| Crystal | System | Method | Remark | Result |
|---|---|---|---|---|
| gaseous BBr3(PH3) | - | PBE0-D3(BJ) | - | R(B-Br), central atom-ligand 1.990 Å; R(B-P), central atom-ligand 1.951 Å; q_IAO of the central B -0.23 e; Bader charge of the central B atom 1.46 e |
| production of SiHCl2⁻ plus SiCl3 by dissociative attachment of a free electron to vapor-phase Si2HCl5 | parent molecule: pentachlorodisilane | CCSD(T)//ωB97X-D3(BJ) | not checked against measurements | thermodynamic threshold energy at 0 K 0.98 eV |
| gas-phase reaction WCl5(OMe) → WCl5 + OMe | - | ωB97M-V//PBE0-D3(BJ) | not checked against measurements; unsure, as CCSD(T) disagrees; spin-orbit coupling is treated only roughly | BDE at 298 K 244.3 kJ/mol; Gibbs free energy of reaction at 298 K and 1 bar 193 kJ/mol; Gibbs free energy of reaction at 500 K and 1 bar 158 kJ/mol; Gibbs free energy of reaction at 700 K and 1 bar 124 kJ/mol |
| polar orthorhombic (Pca21) HfO2 with Sc on 6.25% of the cation sites and F on 3.12% of the anion sites | stress-free, one quasi-random Hf30Sc2O62F2 cell, uniform polarization reversal through the tetragonal structure | DFT-r2SCAN | not checked against measurements | energy barrier for polarization reversal 87.3 meV per formula unit; energy of the switched state referenced to the as-built state, dopants staying on the same sites 6.9 meV per formula unit; Ps along c (ΔP/2) 49.6 μC/cm² |
| [Ti(H2O)6]3+ + Cl- = [TiCl(H2O)5]2+ + H2O (aqueous) | - | ωB97M-V/SMD//B3LYP-D4 with 12 explicit outer waters | this method missed its lab check; the method's mean absolute error on like measurements is 1.8 log units | log K for binding at 25 °C -1.9; ΔG°_rxn(25 °C) 11.0 kJ/mol |
| aqueous SiH(SiH3)2-H + OH⁻ reaction (Si-H cleavage, Si cluster model) | 3 additional explicit water molecules, 1 M etchant, associative mechanism | r2SCAN-D4/SMD//B3LYP-D4 | this method missed its lab check; the change with temperature is unreliable | decadic logarithm of the Eyring–Polanyi rate per bond in s⁻¹ at 80 °C with etchant at 1 mol dm⁻³ 2.0 |
| As-doped Cu(110) (one substitutional As in the topmost layer) | - | BEEF-vdW on rescaled rev-vdW-DF2 geometries | the same calculation in rev-vdW-DF2 missed its lab check on pure metals | E_subst for As replacing Cu, with μ(As) = E(AsH3, gas) − (3/2)E(H2, gas) and μ(Cu) = E(solid Cu) per atom -1.58 eV; energy of the impurity at this site relative to the same kind of site 3.7 Å deep (negative means more stable here) -1.18 eV |
| CH2CH adsorbed on Rh(111) precovered with 4.0 CH per nm² | 1.01 nm² cell | rev-vdW-DF2 | - | minimum adsorbate–surface C–Rh distance 2.06 Å; intramolecular C–H bond length of the adsorbed species 1.10 Å; length of the C–C bond in the adsorbed state 1.46 Å |
| F_O in amorphous In-Ga-Zn-O (In:Ga:Zn = 2:3:1) | site: O, original bonds: O–In 2.05 Å, O–In 2.08 Å, O–In 2.11 Å | HISS | a learned potential made the glass; not checked against measurements; one site in one model; the ion has left its site, so it's more like an interstitial near a neutral vacancy | trap depth Ec − Et (+1/-1) -0.62 eV |
| beta-Si3N4 | Si-on-N antisite defect neighboring a substitutional Hf impurity at the Si site, charge +3, Cs symmetry, local vibrational mode: the 3rd highest of 3 found about its light atoms, mostly of atoms other than the defect's Si, in a phonon gap | PBEsol at r2SCAN's lattice | its lab check passed, but had no case like this; further local modes may be missing; may lie within the host's longitudinal optical band | harmonic wavenumber 756 cm-1 |
| CHNC on Co/Si-terminated CoSi(100) | - | rev-vdW-DF2 | - | net Bader charge of the adsorbate -1.09 e; work-function difference between the surface with and without the adsorbate, one adsorbate per 1.17 nm² 0.12 eV; maximum harmonic vibrational wavenumber of the adsorbate 2986 cm-1 |
| gas-phase ion-pair formation e⁻ + Si(vinyl)F3 → SiF3⁻ + C2H3⁺ + e⁻ | - | CCSD(T)//ωB97X-D3(BJ) | not checked against measurements | thermodynamic threshold energy at 0 K 10.88 eV |